Simulation summary

Mg7In6 [R-3m] by r2SCAN → CIELAB lightness 95, CIE a* 0.00, b* 0.00, colour coordinate C* (CIELAB) 0.00
KAu(SeO4)2 [C2/m, monoclinic] by HSE06 → calculated bandgap 3.18 eV
NpZn3P3 [P6_3/mmc, hexagonal] by r2SCAN → magnitude of the Np spin magnetic moment with spin-orbit coupling 3.45 μ_B, total spin moment M_spin with spin–orbit coupling (SOC) 3.87 μB per formula unit
TaNbSi2Sb2 [P4mm] by r2SCAN → g(E_F) 0.17 per eV per atom